compound, system, method, remark, result
Σ19 (532)[-111] symmetric tilt grain boundary in diamond-cubic Ge, -, DFT-PBEsol, not checked against measurements; a lower structure may exist; the cut leaves faces that lie above the crystal's plain ones; may depend on the cell's size, work of separation 1.63 J/m²
Σ73 (11 -3 4)[11-2] symmetric tilt grain boundary in bcc Ta, -, DFT-r2SCAN, not checked against measurements; a lower structure may exist; may depend on the cell's size, work of separation 4.47 J/m²
(-203) twinning boundary in the β polymorph of Ga2O3, -, DFT-HSE06, not checked against measurements; may depend on the cell's size, work of separation 1.38 J/m²
twin boundary on (22-43) in WC-type MoP, -, DFT-PBEsol, not checked against measurements, work of separation 3.19 J/m²
Σ17(410)[001] symmetric tilt grain boundary of fcc copper, -, RPBE, not checked against measurements, work of separation 1.94 J/m²
Ir (FCC) Sigma 11 (77-1)/(-5-57)[1-10] asymmetric tilt GB, -, DFT-r2SCAN, not checked against measurements, work of separation 4.29 J/m²
(211) twin boundary in C54 TiSi2, in the a<b<c setting, DFT-PBEsol, not checked against measurements, work of separation 2.75 J/m²
Σ27 (115)[1-10] symmetric tilt grain boundary in fluorite NiSi2, -, RPBE, not checked against measurements, work of separation 1.88 J/m²
fluorite-type CoSi2(111)/O (27.8 nm⁻²)/CoSi2(111) junction with both leads Si-terminated, "bottom layer named first, in-plane close-packed rows parallel, upper lead aligned with lower lead", DFT-PBEsol, the same calculation in r2SCAN missed its lab check; an idealized interface; the parted faces rebuild; a lower structure may exist, work of separation (at the weakest cut) 1.06 J/m²
the Σ59 (553)[1-10] symmetric tilt grain boundary in rock-salt HfN, -, RPBE, not checked against measurements; a lower structure may exist; the cut leaves faces that lie above the crystal's plain ones; may depend on the cell's size, work of separation 2.81 J/m²
β-Sn (701)[010] symmetric tilt grain boundary, -, RPBE, not checked against measurements; may depend on the cell's size; the boundary is a wide layer, work of separation 0.38 J/m²
W/B/W sandwich with bcc (110) leads and an B coverage of 7 atoms/nm², "from bottom to top, no twist between close-packed directions", DFT-r2SCAN, this method missed its lab check; an idealized interface; the parted faces rebuild, work of separation (at the weakest cut) 6.18 J/m²
the C11b MoSi2(110) / 7.1 H atoms per nm² / C11b MoSi2(110) junction, "listed from the bottom up, close-packed rows parallel", DFT-PBEsol, the same calculation in r2SCAN missed its lab check; an idealized interface; a lower structure may exist, work of separation (at the weakest cut) 3.72 J/m²
twin boundary on (40-45) in WC-type TaN, -, DFT-r2SCAN, not checked against measurements; a lower structure may exist; the cut leaves faces that lie above the crystal's plain ones, work of separation 4.55 J/m²
the Σ27 (115)[1-10] symmetric tilt grain boundary in CsCl-type IrAl, -, RPBE, not checked against measurements, work of separation 3.19 J/m²
Σ21 [-111] symmetric tilt grain boundary with a (541) boundary plane in fcc rhodium, -, RPBE, not checked against measurements; a lower structure may exist, work of separation 2.99 J/m²
(11-26)[1-100] STGB in hcp Zr, -, DFT-r2SCAN, not checked against measurements; r2SCAN puts another bulk phase lower; a lower structure may exist; the work of separation may be too high; may not be converged; may depend on the cell's size, work of separation 3.25 J/m²
the Σ17 (334)[1-10] symmetric tilt grain boundary in fcc Al, -, RPBE, not checked against measurements, work of separation 1.23 J/m²
Σ35 (513)[11-2] symmetric tilt grain boundary in CsCl-type NiAl, -, DFT-r2SCAN, not checked against measurements; the cut leaves faces that lie above the crystal's plain ones, work of separation 3.22 J/m²
(110) twinning interface in monoclinic HfO2, -, DFT-r2SCAN, not checked against measurements; a lower structure may exist; the cut leaves faces that lie above the crystal's plain ones, work of separation 3.04 J/m²
(20-21)[1-210] STGB in hcp Ti, -, RPBE, not checked against measurements, work of separation 3.29 J/m²
(210) twinning interface in monoclinic ZrO2, -, DFT-HSE06, not checked against measurements; the cut leaves faces that lie above the crystal's plain ones, work of separation 1.77 J/m²
Σ3 [1-10] asymmetric tilt CSL boundary joining the (55-1) and (117) planes in diamond-cubic silicon, -, DFT-PBEsol, not checked against measurements; may not be converged; may depend on the cell's size, work of separation 2.46 J/m²
the Σ7 (41-50) twin boundary in WC-type WC, -, DFT-PBEsol, not checked against measurements, work of separation 5.11 J/m²
Σ43 (761)[-111] symmetric tilt grain boundary in bcc Nb, -, RPBE, not checked against measurements, work of separation 3.36 J/m²
the (21-31) twin boundary in hcp Os, -, DFT-r2SCAN, not checked against measurements, work of separation 6.10 J/m²
the bcc Mo(110) / 10.7 O atoms per nm² / bcc Mo(110) junction, "listed from the bottom up, close-packed rows parallel", RPBE, the same calculation in r2SCAN missed its lab check; an idealized interface, work of separation (at the weakest cut) 1.11 J/m²
3.5 O atoms/nm² at the interface between MnP-type NiSi(010) and MnP-type NiSi(010), "from bottom to top, no twist between close-packed directions", DFT-PBEsol, the same calculation in r2SCAN missed its lab check; an idealized interface; the parted faces rebuild; a lower structure may exist, work of separation (at the weakest cut) 3.03 J/m²
the hcp Ru(0001) / 12.3 Cl atoms per nm² / hcp Ru(0001) junction, "listed from the bottom up, close-packed rows parallel", DFT-r2SCAN, this method missed its lab check; an idealized interface; a small or negative work is unsure, work of separation (at the weakest cut) 0.04 J/m²
(411) twin boundary in θ-CuAl2, -, DFT-r2SCAN, not checked against measurements, work of separation 2.27 J/m²
Σ3 [1-10] asymmetric tilt CSL boundary joining the (771) and (113) planes in diamond-cubic carbon, -, DFT-r2SCAN, not checked against measurements; a lower structure may exist; may depend on the cell's size, work of separation 8.51 J/m²
bcc Mo(110) / 7.2 N atoms per nm² / hcp Ru(0001) junction, "stacking from bottom to top, 14:15 coincidence cell, strain ≤ 1.4%, close-packed rows rotated by 11° from one crystal to the next", DFT-r2SCAN, this method missed its lab check; an idealized interface; the parted faces rebuild, work of separation (at the weakest cut) 3.85 J/m²